First-principles data

formula	symmetry	method	mean atomic volume [A^3/atom]
Pt2SBr2	No. 47	r²SCAN+rVV10	22.9
Nd2GaGe2	Cmcm	r2SCAN meta-GGA	23.6